Calculated properties

[r2SCAN] titanium aluminide (TiAl) in P4/mmm, CuAu-type (L1_0), balanced biaxial tension within (100), zero stress normal to the plane (remark: run without spin, though a magnetic state lies lower at the highest stress): mean in-plane true stress σ_∥ (biaxial ε = 10%) = 9.96 GPa, mean in-plane true stress σ_∥ (biaxial ε = 10.5%) = 9.85 GPa, mean in-plane true stress σ_∥ (biaxial ε = 11%) = 9.40 GPa, mean in-plane true stress σ_∥ (biaxial ε = 12%) = 6.50 GPa